Simulation summary

r2SCAN+rVV10 run on trimethyl(pyrrolidino)silane adsorbed on amorphous Si3N4 with 4.3 NH2 and 4.3 NH per nm², 0.86 intact molecules per nm² (remark: one small patch, and a learned potential made the glass; the surface is metastable, as it has a lower form) finished: d_min(H···N) for N-H···N hydrogen bonds donated by the surface = 2.18 angstrom, largest Δr(C–N) upon adsorption = 0.011 angstrom
r2SCAN+rVV10 run on adsorbate-free amorphous InGaZnO4, etch step CH2F2(g) → CH2F (on 1 O) + F (on 2 Zn) (CH2F2 breaking its C-F bond), 1.16 nm² slab model (remark: not checked against measurements; one patch of a glass that a learned potential made) finished: activation energy Ea with respect to the adsorbed reactant state = 1.44 eV, relative TS energy (separated reactants = 0) = 0.56 eV, backward activation energy Ea,b = 2.31 eV
r2SCAN+rVV10 run on FSG (SiOF) with 7 at.% F (modeled as Si36F8O68), reaction Si-F + HCl → Si-Cl + HF of one molecule with one Si-F bond, scissile bond 1.58 Å, one site picked for a low-lying TS, Si reaction center bound to F (1.58 Å), O (1.60 Å), O (1.61 Å) and O (1.61 Å), departing F bound to 1 Si (remark: not checked against measurements; the glass is a bond-switching model) finished: energy of the pre-reaction complex relative to the gas-phase molecule and the bare glass = -0.27 eV
PBE0-D3(BJ)//ωB97X-D3(BJ) run on reaction IrF(g) → Ir(g) + F(g) (remark: not checked against measurements; includes a large, rough spin-orbit shift) finished: energy required to break the bond at T = 0 K = 3.94 eV
r2SCAN meta-GGA run on amorphous mixed oxide of indium, gallium and zinc in the atomic proportions 2:1:1, Zn atom (bonded to 3 O; to 4 O without the defect; 2.35 Å from the defect) at an O vacancy holding one H (charge -1; as H on metal; the missing O was bonded to 2 In and 2 Zn; nearest metals Zn at 1.5 Å, In at 2.1 Å, In at 2.2 Å, Zn at 2.4 Å and In at 3.4 Å) (remark: not checked against measurements; a learned potential made the glass; it may ionize in a larger cell; metals trap two of the electrons, and in HSE06 such forms are almost never as stable as charge +1; without the cell's charged background, about 0.2 eV higher per unit of positive charge; with the core hole its sign may differ) finished: initial-state Zn 1s core-level shift (CLS) from the mean Zn binding energy in the defect-free film = 1.07 eV, initial-state contribution to the Zn 1s binding energy shift, referenced to the same atom with no defect present = 0.88 eV
one-shot HSE06 on r2SCAN+rVV10 orbitals and geometries run on (0001) slab in vacuum with 6 cation layers cleaved from bulk wurtzite ZnO (space group P6_3mc), 2×2 supercell, 2 F⁻ adsorbed on the positive surface and as many H⁺ on the negative surface per 36 Å² cell (remark: not checked against measurements; rough, as the bare film leaves this phase) finished: energy of reaction of the pristine film with HF, per charge pair formed on its faces (negative if exothermic) = -3.150 eV
LDA on r2SCAN+rVV10 geometries run on unsupported 6-cation-layer ZrO2 (110) slab cleaved from the tetragonal P42/nmc phase, Miller indices referred to a 3.6 × 3.6 × 5.2 Å cell, clean surface (remark: not checked against measurements) finished: ΔE_bulk of the parent phase relative to the m-phase (P21/c) = 54.7 meV per cation
PBE0-D3(BJ) on r2SCAN+rVV10 geometries run on OSG network (SiCOH) of composition Si32C16O48H32 whose bridging units are 25% CH2, reaction Si-O + HF → Si-F + H-O of one molecule with one Si-O bond, site selected as typical, Si–O distance 1.63 Å, first shell of 4 O for the attacked Si and 2 Si for the leaving O, Si–O–Si = 144° (remark: the same calculation in r2SCAN+rVV10 missed its lab check on reaction energies; the glass is a bond-switching model) finished: net reaction energy E_rxn (reference: molecule in vacuum and empty glass matrix, negative values favorable) = 0.68 eV
rev-vdW-DF2 run on the reaction CH3C(CH)OH* → CH2C(CH)OH* + H* on Ru(0001) (remark: this method missed its lab check) finished: activation energy (Ea) relative to the adsorbed reactant state = 0.69 eV
rev-vdW-DF2//r2SCAN+rVV10 run on bare TiN(100), full inhibitor layer of pyrrole (bound by pyrrole → C4H4N* + ½ H2), 1.78 nm² cell, 3.9 molecules per nm² (remark: r2SCAN+rVV10 missed its lab check on layers' densities and losses) finished: total reaction energy of the layer divided by its number of molecules = -0.91 eV, reaction energy for refilling the vacancy left by the most weakly bound molecule = -0.85 eV
CCSD(T)//ωB97X-D3(BJ) run on electron-induced loss of a singly charged bromine cation from gas-phase PHBr2 leaving neutral PHBr and 2 free electrons (remark: not checked against measurements) finished: thermochemical threshold at 0 K = 14.28 eV
RPBE on r2SCAN geometries run on an extra Si atom in amorphous TaN, relaxed from the largest voids, mean over sites (remark: not checked against measurements; a learned potential made the glass; the glass settled further at some sites) finished: insertion energy relative to bulk Si = 0.68 eV
ωB97X-D3(BJ) run on initial complex of SiH2I2 with Al(C2H5)3 on the gas-phase ligand-exchange pathway to SiHI2CH2CH3 + AlH(C2H5)2, spin-zero state finished: length of the Si–H bond that is cleaved in the reaction = 1.47 angstrom, Si-H MBO (bond broken on reaction) = 0.93, length of the Al–C bond that is cleaved in the reaction = 1.97 angstrom, Al-C MBO (bond broken on reaction) = 1.03, r_Si–C (bond formed during the reaction) = 3.79 angstrom, Mayer bond order of the Si–C bond formed in the reaction = 0.00
ωB97M-V//ωB97X-D3(BJ) run on gas-phase dissociative ionization e⁻ + GaMe2(OSiMe3) → GaMe2 + OSiMe3⁺ (rearranged) + 2 e⁻ (remark: not checked against measurements) finished: thermochemical threshold at 0 K = 10.78 eV
r2SCAN ΔSCF on r2SCAN+rVV10 geometries run on OH/4H-SiC(0001) (1 OH on every top-layer Si), C atom (in C8H26N4Zr; bonded to 3 H and N; one of 8 alike) of reacted Zr(NMe2)4 (turned into C8H26N4Zr (with H2 from the slab, on O)), at a coverage of 1.02/nm² (remark: its lab check passed, but had no case like this; an idealized termination; other products may be lower) finished: C 1s XPS binding energy referred to the vacuum level of the surface before adsorption and calibrated to a single measured peak = 290.35 eV, C 1s core-level shift with respect to the substrate line = 2.69 eV, C 1s XPS shift due to initial-state effects, measured from the substrate's own peak = 0.88 eV, final-state contribution to the C 1s core-level shift relative to the substrate peak = 1.81 eV
HSE06 on r2SCAN geometries run on ZnSe [F-43m], coherent twin boundary on (111), a rotation twin, under 2% tensile biaxial strain in the plane, repeated every 36 Å (remark: not checked against measurements) finished: calculated band gap of the perfect crystal = 2.171 eV
HSE06-D3(BJ)//r2SCAN+rVV10 run on hydroxylated (-111) surface of monoclinic HfO2, bearing 2.3 terminal and 2.3 bridging OH groups per square nanometre, reaction O-H* + O-ZnEt* → (O)2Zn* + C2H6 (later ligand exchange; following O-H* + ZnEt2 → O-ZnEt* + C2H6; the grafted Zn is bonded to one O and one OH of the surface), lateral cell area of 1.31 nm² (remark: not checked against measurements) finished: E_rxn to fully separated products = 1.31 eV, ΔEr at the best site identified, products at infinite separation = 1.25 eV, surface reaction energy excluding product desorption = 0.88 eV, product desorption energy = 0.44 eV
r2SCAN-D4//ωB97X-D3(BJ) run on gas-phase electron-impact dissociative ionization CoF2(NH2) + e⁻ → NH2⁺ + CoF2 + 2e⁻ (remark: not checked against measurements) finished: thermochemical threshold at 0 K = 13.23 eV
HSE06 on r2SCAN geometries run on amorphous In-Ga oxide (In:Ga = 1:1), In atom (bonded to 5 O at 2.06 to 2.43 Å), defect-free, quenched sample 4 (remark: such values missed their lab check, which had only other elements; a learned potential made the glass) finished: ¹¹⁵In NQCC (C_Q) = -175 MHz
harmonic transition-state theory on r2SCAN+rVV10//rev-vdW-DF2 run on elementary step *IrF6 + *SiCl3 → *IrF5 + *SiCl3F on the Si-terminated (011) surface of IrSi (b < a < c setting) (remark: the same calculation in rev-vdW-DF2 missed its lab check on barriers; only an estimate, as no saddle converged; further bonds break past the saddle) finished: log10 of the forward rate constant in s⁻¹ at 200 °C, per site at unit coverages = 9.5, log10 of the forward rate constant in s⁻¹ at 300 °C, per site at unit coverages = 9.9, log10 of the forward rate constant in s⁻¹ at 400 °C, per site at unit coverages = 10.2, base-10 logarithm of the per-site reverse rate constant in s⁻¹ at 300 °C and unit coverages = -1.1
HSE06//r2SCAN+rVV10 run on initially bare (110) surface of rutile TiO2 after exchanging 0.9 oxygen atoms per square nanometer for 2 fluorine atoms apiece, A = 1.15 nm² per surface cell (remark: a rebuilt layer, which a real surface needn't reach; sensitive to the slab's thickness) finished: energy of the highest occupied electronic state in the slab's upper half, with the vacuum level at zero = -8.97 eV, lowest unoccupied eigenvalue of the upper half of the slab, aligned to the vacuum level = -5.11 eV
B2GP-PLYP-D3(BJ)//ωB97X-D3(BJ) run on gas-phase dissociative ionization e⁻ + BMe2(NSi2H6) → BMe(NSi2H6) + CH3⁺ + 2 e⁻ (remark: not checked against measurements) finished: thermochemical threshold at 0 K = 14.01 eV
r2SCAN+rVV10 run on SiH(NMe2)3 adsorbed on bare C54-TiSi2(001), 0.64 intact molecules per nm² (remark: the thin slab distorts; the surface is metastable, as it has a lower form) finished: shortest adsorbate–surface H–Ti distance = 2.02 angstrom, largest Δr(Si–H) upon adsorption = 0.034 angstrom, largest Δr(C–H) upon adsorption = 0.018 angstrom, largest Δr(Si–N) upon adsorption = -0.013 angstrom
B3LYP-D4/C-PCM with no outer waters run on aqueous [CoBr(H2O)5]⁺ ion, octahedral, spin multiplicity 4 finished: cobalt–bromine bond length = 2.541 angstrom, shortest Co–O(water) distance = 2.134 angstrom, maximum Co–O distance to coordinated water = 2.151 angstrom
DFT (PBEsol) run on diffusion of the Ni vacancy along the coincidence interface of NiAl(110) with Ta-terminated WC-type TaN(0001), surface cell ratio 13:20, misorientation 16.1°, ε1 = 1.5% and ε2 = -0.6% in TaN (remark: the same calculation in r2SCAN missed its lab check; an idealized interface; may depend on the cell's width) finished: energy barrier to migration along [001] = 2.37 eV, energy barrier to migration along [1-10] = 2.37 eV, excess migration barrier over bulk for the easiest direction = -0.27 eV, migration barrier in the easiest direction minus the bulk's, plus the segregation energy = -0.71 eV
ωB97M(2)//PBE0-D3(BJ) run on the gas-phase reaction CdMe → Cd + Me finished: bond dissociation enthalpy at 298 K = 47.7 kJ/mol
HSE06 hybrid DFT run on (Sc, Nb)-codoped t-ZrO2 (P42/nmc) with dopants on 12.5% and 12.5% of cation sites, respectively, σ = 0, single SQS configuration, Zr24Sc4Nb4O64 (remark: the same calculation in r2SCAN+rVV10 missed its lab check) finished: mean strain-clamped static permittivity, electronic plus ionic = 53.8, smallest principal component of the clamped static dielectric tensor = 19.7, ε2^S (static, ε1^S ≤ ε2^S ≤ ε3^S, principal values) = 54.1, maximum principal value of the clamped static dielectric tensor (constant strain) = 87.7
RPBE//r2SCAN+rVV10 run on Si0.5Ge0.5(100)-2×1 capped with one F per dimer atom, etch step F(g) → F (on its neighbour Si), with none of the surface's bonds parted (the first reaction of F• near the Ge-Si back bond of (*Si)2(*SiF)GeF), at a site where one Si atom starts bonded to Si at 2.35, Ge at 2.39, Ge at 2.40, Ge at 2.40 Å, 1.22 nm² cell (remark: not checked against measurements; its electronic state is in doubt; one random arrangement of the alloy) finished: product energy with respect to the separated reactants = -3.45 eV
scalar-relativistic r2SCAN run on isolated neutral F–Rh diatomic system, projectile: F, target: Rh at rest, energy: lab frame, scattering: classical, potential: repulsive part, state: lowest found (remark: not checked against measurements) finished: nuclear stopping cross section at 118 eV = 86.4 eV Å², nuclear stopping cross section at 355 eV = 156 eV Å², nuclear stopping cross section at 1185 eV = 271 eV Å², nuclear stopping cross section at 3554 eV = 378 eV Å²
scalar-relativistic r2SCAN run on isolated neutral Mg–Ga diatomic system, μ < 0 if Ga is δ−, lowest-energy electronic solution found finished: dipole at 0.2 Å internuclear separation = -0.12 D, dipole at 0.25 Å internuclear separation = -4.74 D, dipole at 0.3 Å internuclear separation = -4.04 D, dipole at 0.35 Å internuclear separation = -2.14 D, dipole at 0.4 Å internuclear separation = 0.16 D, dipole at 0.45 Å internuclear separation = 0.60 D
DD-PBE0 on HSE06 geometries run on gallium monophosphide, interstitial gallium, charge 0, spin 1/2, about Cs symmetry, nucleus: P with 4 Ga at 2.30 to 2.38 Å, 2.3 Å from the atom with the most spin (remark: this charge is never the stable one; the state is in doubt) finished: site spin magnetisation (Voronoi-cell integration) = 0.062 electrons
r2SCAN+rVV10 run on F-covered amorphous Al2O3 (7.2 F atoms/nm²), reaction Al* + 3 F* + TMEDA(g) → Al vacancy + AlF3(TMEDA)(g) (TMEDA = tetramethylethylenediamine) at a top Al atom (originally bonded to 2 O and 2 F), A = 1.11 nm² per surface cell (remark: not checked against measurements; one patch of a glass that a learned potential made; the surface is metastable, as it has a lower form) finished: energy change of the overall reaction per etched atom = 1.02 eV